NaLaHf2O6 [R3] | PBEsol | polycrystalline Poisson's ratio ν (Hill average): 0.299 | longitudinal wave speed c$_L$ in a polycrystal: 5.600 km s⁻¹ | transverse wave speed c$_T$ in a polycrystalline solid: 3.000 km s⁻¹ | θ$_D$ from the mean sound velocity: 423.3 K
Ce$_2$Se$_2$BrCl [P-4m2], +2% axial strain in the [001] direction | PBEsol | net magnetization: 0.32 μB/atom
Sc$_3$Pd$_2$Al$_4$ [P-6] | AM05 | formation energy from the elements: -0.73 eV/atom
ScB$_4$N$_5$ [Imm2] | PET-MAD-S 1.6 (machine-learned potential) | bulk modulus B$_0$: 275 GPa
Mg$_6$Si$_2$NF [Fm-3m], under biaxial strain of +1.6% in the (111) plane | r²SCAN | mean atomic volume: 15.8 Å3/atom
Ti$_3$Pt$_3$Ge$_2$Si [Imm2], under biaxial strain of -1.6% in the (001) plane | HSE06 | calculated lowest direct bandgap: 1.781 eV
Ti4CdSiC2 [P-6m2], on the lattice of Ti4InSiC2 | r²SCAN | bulk modulus B$_0$: 144 GPa
CaLaFe4Pb4 [P4/mmm] | AM05 | DOS near E$_F$ (about ±0.2 eV): 0.807 states/eV per atom | near-E$_F$ spin polarization: -28.31 % | highest spin moment of any atom: 2.730 μB
Pd2S2SeTe [P1], under biaxial strain of -0.5% in the (001) plane | r²SCAN | longest Te–X distance (X = first-shell neighbor): 2.584 Å | perpendicular strain ε$_⊥$ along the (001) normal: 0.944 %
Pt$_2$NiPdS$_8$ [P-1] | HSE06 | calculated energy band gap: 0.00 eV
YPtAlGe [Cmcm], under biaxial strain of -4.5% in the (001) plane | r²SCAN | longest Ge–X distance (X = first-shell neighbor): 2.479 Å
MgCdC$_2$N$_4$ [R-3m] | HSE06 | calculated energy band gap: 4.26 eV
KNaTl$_2$Cl$_8$ [I-4], -3% axial strain in the [100] direction | HSE06 | calculated energy band gap: 3.44 eV
Na4AuI2Cl [P-1] | PBEsol | formation energy from the elements: -1.13 eV/atom
KLaTi$_2$O$_6$ [P4/mmm] | PBEsol | elastic tensor component C$_{33}$: 352.6 GPa | elastic tensor component C$_{44}$: 99.26 GPa | polycrystalline Poisson's ratio ν (Hill average): 0.263 | longitudinal wave speed c$_L$ in a polycrystal: 7.994 km s⁻¹ | transverse wave speed c$_T$ in a polycrystalline solid: 4.535 km s⁻¹ | θ$_D$ from the mean sound velocity: 659.6 K
Nb$_2$MnAu$_9$ [P4/mmm] | PBEsol (remark: without LO-TO splitting) | ω$_{max}$(Γ): 157 cm^-1
Ag$_4$TiTe$_4$ [I-42m] | PBEsol | formation energy from the elements: -0.23 eV/atom
KHCl$_2$ [R-3m] | BEEF-vdW (remark: doubtful) | directionally averaged hole effective mass (harmonic mean): 2.164 m₀
Ti$_2$NbN$_3$ [Immm] | r²SCAN | mean atomic volume: 9.9 Å3/atom
CaCuSbTe$_3$ [P2$_1$/m] | MACE-MPA-0 (machine-learned potential) (remark: doubtful: it relaxed to a cell whose proportions differ from the given one's by over 8%) | bulk modulus B$_0$: 28 GPa
Ta$_4$Ga$_3$Al [Pmm2] | r²SCAN | formation energy from the elements: -0.26 eV/atom
Sc$_3$O [P6$_3$/mcm] | HSE06 | formation energy from the elements: -1.53 eV/atom
ScNiO$_3$ [Pnma] | PET-OMat-S (machine-learned potential) | VRH shear modulus G: 47.56 GPa | VRH Young's modulus: 130.3 GPa | polycrystalline Poisson's ratio ν (Hill average): 0.369 | longitudinal wave speed c$_L$ in a polycrystal: 6.724 km s⁻¹ | transverse wave speed c$_T$ in a polycrystalline solid: 3.059 km s⁻¹ | θ$_D$ from the mean sound velocity: 478.0 K
Hf$_3$NbO$_8$ [Cmmm], +1.5% axial strain in the [010] direction | r²SCAN | longest Nb–X distance (X = first-shell neighbor): 2.180 Å | mean transverse strain ε$_{trans}$: -0.303 %